formula	space group	system	functional	result	expt.
Li3Cd	Fm-3m	(1 1 0) surface plane, 13.9 Å film	GGA-PBEsol	surface energy σ 0.65 J/m2	-
sinoite (disilicon dinitride oxide)	-	-	r2SCAN meta-GGA	heat of formation -1.83 eV per atom	formation enthalpy -925 kJ/mol (sinoite, 298.15 K)
Ca2Pb3Sb3	P-4m2	-	PET-OMat-S (machine-learned potential)	bulk modulus K 40 GPa	-
Al2Cu	Immm	Ga_Al, 1 in 18	GGA-PBEsol	energy of substitution 0.04 eV	-
Mg3Bi	Pm-3m	(1 1 1) surface plane, 10.5 Å film	GGA-PBEsol	surface energy σ 0.54 J/m2	-
Sc3In2N5	C2/m	-	SevenNet-l3i5 (machine-learned potential)	shear modulus (VRH average) 93.39 GPa; Hill Young's modulus E_H 239.1 GPa; Poisson's ratio (Voigt–Reuss–Hill average) 0.280; speed of sound (longitudinal, polycrystalline) 7.189 km/s; transverse acoustic velocity v_T in polycrystalline form 3.975 km/s; θ_D from elastic constants 572.6 K	-
In2BAlN4	I-4	-	GGA-PBEsol	heat of formation -0.51 eV per atom	-
LiNiP	-	(100) slab, about 8 Å thick (on the ordered crystal's own axes)	GGA-PBE	density of states N(E) averaged over approximately E_F ± 0.2 eV 0.591 states/eV per atom	-